α-cristobalite SiO2(101) with 4.9 single silanols per nm², reaction O-HfBr3* + NH3 → O-HfBr2(NH2)* + HBr (co-reactant's ligand exchange; following O-H* + HfBr4 → O-HfBr3* + HBr; the grafted Hf is bonded to one O and one OH of the surface), 1.63 nm² cell / HSE06-D3(BJ)//r²SCAN+rVV10 (remark: not checked against measurements) / precursor-state adsorption energy before reaction (negative = bound): -1.21 eV / ΔE_rxn from the separated reactants to the separated products: 0.98 eV / reaction energy from separated reactants to separated products, best site found: 0.85 eV / pre-desorption reaction energy, from separated reactants to adsorbed products: 0.39 eV / E_des of the gaseous product: 0.59 eV
H-Si(100) surface (2×1, 1 H on each dimer atom), etch step (*Si)2(*SiH)SiH + HCl(g) → (*Si)(*SiH)SiHCl + *SiH (HCl breaking the Si-Si back bond; biaxially strained by +2%), simulation cell of 1.23 nm² / HSE06-D3(BJ)//r²SCAN+rVV10 with a ωB97M-V cluster correction (remark: not checked against measurements) / adsorption energy of the pre-reaction complex (negative if exothermic): -0.21 eV / energy of the product state with respect to the non-interacting reactants: -0.39 eV
otherwise H-passivated 4H-SiC(0001) surface with bilayer-high steps, reaction BH3(g) → BH2* + H* (dissociative adsorption) at two neighbouring atoms of a step's edge (bare C and bare C), A = 2.62 nm² per surface cell / RPBE//r²SCAN+rVV10 (remark: not checked against measurements) / precursor-state adsorption energy before reaction (negative = bound): -0.27 eV / overall reaction energy, from the separated reactants to the product: -3.81 eV
otherwise H-terminated Si(001)-(2×1), reaction Ga(CH3)3(g) → Ga(CH3)2* + CH3* (dissociative adsorption) at the two atoms of one dimer (bare Ge and bare Ge), A = 2.36 nm² per surface cell / r²SCAN+rVV10 (remark: not checked against measurements) / precursor-state adsorption energy before reaction (negative = bound): -0.69 eV / overall reaction energy, from the separated reactants to the product: -2.31 eV
germanium (100)-(2×1) surface, dimer dangling bonds each saturated by one H, reaction Ge-H* + SiH3(NiPr2) → Ge-SiH3* + HNiPr2 (ligand exchange on a hydrogen-ended surface), A = 1.28 nm² per surface cell / rev-vdW-DF2//r²SCAN+rVV10 (remark: not checked against measurements) / precursor-state adsorption energy before reaction (negative = bound): -0.42 eV / ΔE_rxn from the separated reactants to the separated products: -0.18 eV / pre-desorption reaction energy, from separated reactants to adsorbed products: -0.40 eV / E_des of the gaseous product: 0.22 eV